Relaxed structures from a DFT study of La on Al's site in GaAl7N8 (Cm)

They can include metastable forms and reference structures, such as a clean host or a free molecule. Learned potentials proposed many of the starting structures, and made any amorphous part.

A periodic cell (Al27Ga4LaN32, charge +2), relaxed in HSE06 with forces of up to 0.13 eV/Å left:
64
Lattice="-5.0094 -6.2314 -5.3961 5.0094 -6.2314 5.3961 -5.0098 -6.2314 5.3975" pbc="T T T"
Al -5.109 -7.886 -2.74
La -2.469 -6.094 -1.86
Al -2.474 -9.409 -1.803
N -4.374 -9.333 -1.836
N -4.835 -6.239 -1.776
Al -5.002 -12.466 0.009
N -6.941 -9.276 -0.036
Ga -4.996 -9.324 -0.012
N -1.898 -9.339 0.009
Al 0 -9.334 0.007
N -1.904 -3.141 0.003
Al 0.011 -3.123 0.012
N -6.915 -12.459 0.055
Ga 0.037 -6.234 0.085
N -1.886 -6.242 0.266
Al -7.528 -10.834 0.753
N -4.369 -10.922 0.87
Al -2.499 -10.908 0.858
N 0.619 -10.88 0.948
N -4.393 -7.755 0.939
N 0.618 -4.625 0.949
N 0.614 -1.585 0.939
Al -2.491 -7.826 0.996
N 0.626 -7.842 0.95
Al -2.496 -4.655 1.014
N -6.733 -10.474 2.461
N -6.832 -14.227 2.595
Al -4.967 -14.087 2.669
N -1.974 -14.018 2.688
N -1.997 -10.899 2.69
Al -4.828 -10.82 2.654
Al -0.132 -10.813 2.655
Al -4.987 -7.759 2.729
Al 0.002 -7.786 2.721
Al 0.008 -4.677 2.726
N -1.881 -7.813 2.768
N -1.883 -4.649 2.776
N -4.402 -15.597 3.623
Al -2.527 -15.569 3.599
Al -2.552 -12.466 3.601
N -4.516 -12.447 3.556
N 0.636 -9.378 3.567
N -4.392 -9.303 3.626
Al -2.515 -9.333 3.625
Al 2.504 -9.18 3.632
N -4.358 -6.22 3.585
Al -2.469 -6.235 3.621
N 0.593 -6.238 3.609
Al 2.492 -6.209 3.607
N -1.977 -12.453 5.402
N -1.939 -9.39 5.378
Ga -0.005 -9.364 5.408
Ga -5.006 -6.238 5.399
N 3.073 -6.24 5.394
Al -0.099 -12.465 5.53
Al -2.513 -14.012 6.32
Al -2.514 -10.892 6.332
N 0.617 -10.942 6.332
Al -2.495 -7.85 6.257
N 0.625 -7.77 6.291
Al 2.496 -7.788 6.278
N -1.877 -13.953 8.096
N -1.887 -10.945 8.105
Al 0.006 -10.913 8.126

A periodic cell (Al27Ga4LaN32, charge +2), relaxed in DD-RSH-CAM:
64
Lattice="-5.0094 -6.2314 -5.3961 5.0094 -6.2314 5.3961 -5.0098 -6.2314 5.3975" pbc="T T T"
Al -5.113 -7.893 -2.747
La -2.48 -6.109 -1.855
Al -2.471 -9.413 -1.808
N -4.371 -9.33 -1.837
N -4.846 -6.236 -1.779
Al -4.999 -12.464 0.009
N -6.943 -9.28 -0.032
Ga -4.994 -9.324 -0.012
N -1.899 -9.335 0.008
Al -0.001 -9.331 0.005
N -1.904 -3.138 0.004
Al 0.011 -3.123 0.011
N -6.915 -12.46 0.053
Ga 0.041 -6.232 0.09
N -1.881 -6.236 0.275
Al -7.532 -10.837 0.749
N -4.368 -10.922 0.873
Al -2.5 -10.906 0.857
N 0.617 -10.878 0.946
N -4.393 -7.751 0.94
N 0.615 -1.587 0.938
Al -2.49 -7.821 0.999
N 0.626 -7.843 0.952
Al -2.495 -4.653 1.019
N 0.621 -4.62 0.951
N -6.732 -10.477 2.461
N -6.824 -14.235 2.586
Al -0.136 -10.802 2.648
Al -4.963 -14.089 2.665
N -1.972 -14.017 2.69
N -1.997 -10.898 2.689
Al -4.823 -10.824 2.655
Al -4.988 -7.761 2.729
Al 0.003 -7.783 2.721
Al 0.01 -4.674 2.727
N -1.88 -7.813 2.77
N -1.882 -4.646 2.779
N -4.401 -15.596 3.623
Al -2.527 -15.567 3.602
Al -2.555 -12.465 3.601
N -4.518 -12.449 3.556
N 0.636 -9.376 3.565
N -4.391 -9.306 3.624
Al -2.515 -9.333 3.624
Al 2.502 -9.179 3.635
N -4.358 -6.222 3.582
Al -2.47 -6.234 3.619
N 0.594 -6.235 3.608
Al 2.494 -6.211 3.605
N -1.978 -12.456 5.404
N -1.941 -9.392 5.376
Ga -0.004 -9.363 5.408
Ga -5.005 -6.239 5.399
N 3.071 -6.238 5.394
Al -0.105 -12.463 5.539
Al -2.515 -14.015 6.321
Al -2.514 -10.893 6.33
N 0.618 -10.943 6.335
Al -2.493 -7.854 6.255
N 0.627 -7.767 6.29
Al 2.495 -7.784 6.28
N -1.878 -13.958 8.097
N -1.885 -10.948 8.104
Al 0.007 -10.914 8.128
